When the reaction [C5H7O2]* + Mo(cht)(CO)3 → [C5H7O2]Mo(cht)(CO)2* + CO (Mo(cht)(CO)3 = tricarbonyl(cycloheptatriene)molybdenum) at a full inhibitor layer of acetylacetone (enol) (bound by Hacac + NH2* → C5H7O2* + NH3; 3.4 per nm²) on amorphous Si₃N₄ with surface densities of 4.3 NH₂ and 4.3 NH per nm² (1.16 nm² slab cell, gas phase at 10 Pa) is calculated with transition-state theory on ωB97M-V//r2SCAN+rVV10 (remark: not checked against measurements; its edge-sharing tetrahedra may be unusually reactive; one patch of a glass that a learned potential made; the slab has a lower form; with estimated vibrations), the log10(k_des/s⁻¹) of the gaseous product at 250 °C is 12.9.
We ran PBE0-D3(BJ)//ωB97X-D3(BJ) on the gas-phase dissociative ionization e⁻ + RhH(PF3) → Rh(PF3) + H⁺ + 2 e⁻ (remark: not checked against measurements) and found that its Eth (thermochemical, 0 K) is 16.30 eV.
We ran LAK ΔSCF on r2SCAN geometries on an O atom (neighbours In at 2.10 Å (which has 5 O), In at 2.10 Å (5 O), In at 2.10 Å (5 O); 3.16 Å from the defect) at an O vacancy (charge +2; the missing O was bonded to 3 In; nearest metals In at 2.1 Å, In at 2.1 Å, In at 2.3 Å, In at 3.5 Å and In at 3.6 Å) in a-In₂O₃ (remark: not checked against measurements; a learned potential made the glass; includes a lasting rearrangement of the glass; without the cell's charged background, about 0.2 eV higher per unit of positive charge) and found that its O 1s core-level shift (CLS) from the mean O binding energy in the pristine film is 0.38 eV.
When a Ga atom (neighbours O at 1.85, 1.88, 1.92, 1.92 and 2.09 Å; nearest metal Ga at 2.88 Å; 4.54 Å from the defect) at an O vacancy (charge +1; the missing O was bonded to 2 Ga; nearest metals Ga at 1.7 Å, Ga at 1.9 Å, Ga at 3.0 Å, Ga at 3.5 Å and Ga at 3.6 Å) in a-Ga₂O₃ is calculated with HSE06 on r2SCAN geometries (remark: not checked against measurements; a learned potential made the glass; this method's Ga and In couplings were 30 to 70% too small in two measured radicals; the isotropic part lacks core polarization; this form is never the stable one in HSE06), the isotropic hyperfine coupling a_iso of gallium-69 is 18.3 MHz, the ⁶⁹Ga hyperfine tensor eigenvalue closest to zero is 17.2 MHz, the principal ⁶⁹Ga HFCC (middle in magnitude) is 17.5 MHz and the principal ⁶⁹Ga hyperfine coupling constant of largest magnitude is 20.3 MHz.
We ran optB88-vdW//rev-vdW-DF2 on HCOOH adsorbed on Ru(0001) precovered with 1.3 PhEt per nm² (1.59 nm² cell, PhEt: ethylbenzene) (remark: the same calculation in rev-vdW-DF2 missed its lab check on clean surfaces; the clean surface's cell may differ in width) and found that its adsorption energy difference from the bare surface (positive if weaker) is 0.08 eV.
When an O atom (bonded to 1 In, 1 Ga and 2 Zn at 1.86 to 2.34 Å) in amorphous InGaZnO₄ with a low mass density of 5.24 g cm⁻³ (undefected host, quenched structure no. 5) is calculated with r²SCAN (remark: such values missed their lab check; a learned potential made the glass), the oxygen-17 quadrupolar coupling C_Q is 3.97 MHz and the asymmetry parameter η of the electric field gradient tensor is 0.23.
When the reaction GaCl3(g) → GaCl2* + Cl* (dissociative adsorption) at the two atoms of one dimer (bare Si and bare Si) on otherwise Cl-passivated Si(001)-2×1 surface (in-plane supercell area 2.36 nm²) is calculated with RPBE//r2SCAN+rVV10 (remark: r2SCAN+rVV10 missed its lab check on barriers; the saddle may be that of another motion), the Ea from the adsorbed state is 0.23 eV, the transition-state energy relative to the separated reactants is 0.15 eV and the backward reaction barrier is 1.40 eV.
We ran PBEsol + Kubo-Greenwood on randomly placed N atoms on C sites in WC (space group P-6m2) (2.9 per 100 lattice sites, or 6% of the C sites, atoms at rest, averaged over directions) (remark: not checked against measurements; the extrapolation to zero broadening is over 20% unsure; the cells have too few levels near the Fermi level for a sure extrapolation; may be somewhat high, as the method gives the perfect crystal a resistivity too) and found that its residual electrical resistivity is 5.6 μΩ cm and its residual electrical resistivity normalized by defect concentration is 1.9 μΩ cm per % of sites.